First-principles data

crystal	system	functional	remark	core-level Zn 2p binding-energy shift (relative to its element's mean in the defect-free film) [eV]
low-density a-InGaZnO4 model with ρ = 5.24 g·cm⁻³	Zn atom (neighbours O at 1.91, 2.00 and 2.14 Å; H at 1.81 Å; nearest metal Ga at 2.83 Å; 1.81 Å from the defect) at an O vacancy holding one H (charge +1; as H on metal; the missing O was bonded to 1 In, 1 Ga and 1 Zn; nearest metals Zn at 1.9 Å, In at 2.2 Å, Zn at 2.7 Å, Ga at 2.9 Å and In at 3.2 Å)	LAK ΔSCF on r²SCAN geometries	not checked against measurements; a learned potential made the glass; without the cell's charged background, about 0.2 eV higher per unit of positive charge	0.91